Simulation summary

Compound & Space group & System & Theory & Result & measured \\
\hline
ZrSi₇C₈ & No. 6 & - & TPSS & m_e* 0.44 m0 & - \\
Ti₅Fe₃NiSb₄ & No. 160 & - & DFT-PBE & largest single-site spin moment (m_max) 1.060 μ_B & - \\
wurtzite GaAs & - & at 2 GPa & GW (G0W0@PBE) & computed bandgap 1.08 eV & GaAs (sphalerite, F-43m) at ambient pressure: band gap = 1.43 eV (at Γ) \\
NiSi2 & Fm-3m & +3.6% uniaxial strain along [001] & DFT-r2SCAN & near-Fermi-level density of states (DOS, window half-width ≈ 0.2 eV) 0.272 states/eV per atom; average electron speed at the Fermi level 7.172 10⁵ m/s & - \\
FeCoSi₄ & No. 166 & - & MACE-MPA-0 (machine-learned potential) & mean atomic volume 13.0 A^3/atom & - \\
GaAlAsBi & I212121 & on the lattice of GaAlAsSb & DFT-PBEsol & G_Hill 31.16 GPa; aggregate Young's modulus Y (VRH) 80.89 GPa; Poisson's ratio from the Hill-averaged bulk and shear moduli 0.298; longitudinal sound velocity v_l (polycrystalline) 4.199 km s⁻¹; transverse sound velocity v_t of the polycrystalline aggregate 2.252 km s⁻¹ & - \\
InSe & - & ultrathin sheet & DFT-PBE & average in-plane Young's modulus of the sheet 22.91 N/m & - \\
wurtzite AlP & P63mc & - & DFT-PBE & mean atomic volume 20.9 A^3/atom & - \\